Formula & Symmetry & System & Functional & Remark & Result \\
\hline
antiparallel bilayer of GaSe sliding from AbbA BaaB to AbbA CbbC stacking & - & site letters run upward through the stack, cations lowercase and anions uppercase & r2SCAN+rVV10 & - & lattice constant a (taken from the isolated layer and kept fixed) 3.751 Å \\
F occupying the oxygen site in amorphous 2:1:2 In-Ga-Zn oxide & - & where the host O had one 1.90 Å bond to Ga and two bonds to In of 2.04 and 2.11 Å & r²SCAN & a learned potential made the glass; not checked against measurements; one site in one model; in a larger cell the conduction band may take its electrons & (1+/1-) defect level below the bottom of the conduction band -0.99 eV \\
wurtzite indium mononitride & - & Al$_{In}$, neutral defects at 1e20 cm⁻³ & r2SCAN + T-matrix and Boltzmann transport & this method missed its lab check & avg. phonon-defect scattering rate (ΔM only, f = 0.5 THz) 0.011 ns⁻¹; avg. phonon-defect scattering rate (ΔM only, f = 1 THz) 0.17 ns⁻¹; avg. phonon-defect scattering rate (ΔM only, f = 1.5 THz) 0.81 ns⁻¹; avg. phonon-defect scattering rate (ΔM only, f = 2 THz) 2.4 ns⁻¹; avg. phonon-defect scattering rate (ΔM only, f = 3 THz) 19 ns⁻¹; avg. phonon-defect scattering rate (ΔM only, f = 4 THz) 48 ns⁻¹ \\
Pca2₁ HfO$_{2}$ with 12.5% Sn on the cation sites & - & zero stress, one Hf$_{28}$Sn$_{4}$O$_{64}$ special quasirandom structure (SQS) & r2SCAN+rVV10 & not checked against measurements & a-axis length 5.241 Å; unit-cell parameter b 5.013 Å; unit-cell edge c 5.049 Å \\
gas-phase reaction Mo(OH)4 → Mo(OH)3 + OH & - & - & a collision-limit estimate on ωB97M(2)//PBE0-D3(BJ) & not checked against measurements & upper-bound log10 k(p→∞) at 200 °C, with k in s⁻¹ -21.6; upper-bound log10 k(p→∞) at 300 °C, with k in s⁻¹ -14.7; upper-bound log10 k(p→∞) at 400 °C, with k in s⁻¹ -9.9 \\
hydrogen-passivated Ge(100)-2×1 surface with one hydrogen atom on each dimer atom & - & etch step (*Ge)2(*GeH)GeH + HF(g) + HF(g) → (*Ge)2(*GeH)GeF + HF(g) + H2(g) (HF replacing H, with a second HF as the proton's relay), 1.28 nm² slab model & HSE06-D3(BJ)//r2SCAN+rVV10 with a ωB97M-V cluster correction & not checked against measurements & pre-reaction coadsorption energy of the two molecules (negative values indicate binding) -0.46 eV; reaction energy from separated reactants to separated products -0.28 eV; ΔE$_{rxn}$ from isolated reactants to adsorbed products (before desorption) -0.85 eV; product desorption energy (total for both gas molecules) 0.57 eV \\
Al2Ti & Cmmm & Al vacancy, with the a axis shorter than b & r2SCAN + transition-state theory with r2SCAN vibrations & this method missed its lab check on diffusion in compounds & base-10 logarithm of the a-axis defect diffusivity in cm²/s at 300 °C -11.8 \\
monolayer GaS on a polar monolayer of α-In2Se3-type Ga2S3 & - & 1×1 on 1×1 cells, the polar layer strained to fit, the polar layer's dipole towards GaS, which lies on its fourfold side & rev-vdW-DF2 & not checked against measurements & layer-layer binding energy 15.99 meV/Å^2; interlayer distance between facing atomic planes 3.120 Å; out-of-plane electrostatic potential difference Δφ, vacuum above minus below 1.417 V \\
tetragonal tantalum monophosphide & I4$_{1}$md & substrate-free layer, 0.66 nm thick, parallel to the (100) plane, 4-layer slab at 300 K, current in the [010] direction & PBEsol on rescaled r2SCAN geometries & not checked against measurements & ballistic-limit G/W (chemical potential shift Δμ = -0.2 eV) 3.33 G₀/nm; ballistic-limit G/W (chemical potential shift Δμ = -0.1 eV) 3.25 G₀/nm; ballistic-limit G/W (chemical potential shift Δμ = +0.1 eV) 3.29 G₀/nm; ballistic-limit G/W (chemical potential shift Δμ = +0.2 eV) 3.95 G₀/nm \\
dried a-SiO$_{2}$ with strained, exposed Si sites and 1.4 free OH/nm² & - & reaction Ge2H6 → Ge2H5* + H* (with the H going to the surface's O, opening one of the surface's Si-O bonds), supercell area 1.45 nm², p$_{gas}$ = 10 Pa & transition-state theory on r2SCAN+rVV10 & this method missed its lab check on sticking probabilities; one patch of a glass that a learned potential made; the slab has a lower form & Arrhenius activation energy at 250 °C, relative to the adsorbed state 1.27 eV; log10 of the first-order pre-exponential factor for reaction of the adsorbed species in s⁻¹ at 250 °C 12.8; log10 k$_{fwd}$ (k$_{fwd}$ in s⁻¹, adsorbed reactant) at 250 °C 0.6; base-10 logarithm of the reverse rate coefficient in s⁻¹ at 250 °C -5.6; log10 of the reaction probability at 250 °C -11.4 \\
rutile-structured TiO$_{2}$ with 1 aluminum substituted for titanium and 1 interstitially incorporated hydrogen per 8 formula units & - & lowest-energy configuration found, (001) film under +2% biaxial strain, space group P1, ideal rutile axes with a ≤ b, single domain, constant strain, 0 K & DFT-LDA & the same calculation in r2SCAN+rVV10 missed its lab check; undoped rutile TiO2 comes out much too soft & relative permittivity normal to the film between −1 and +1 MV/cm 140; out-of-plane induced polarization at 1 MV/cm (stiffer sense) 12.25 μC/cm²; ESD (1 MV/cm, field normal to film, stiffer sense) 5.80 J/cm³ \\
amorphous Al2O3 with 7.2 F per nm² & - & reaction Al(OCH3)* + F* + CH3OH(g) → Al(OCH3)2* + HF(g) at a top Al atom (originally bonded to 2 O and 2 F), 1.11 nm² cell & r2SCAN+rVV10 & not checked against measurements; one patch of a glass that a learned potential made; the surface is metastable, as it has a lower form & ligand-uptake reaction energy 0.57 eV \\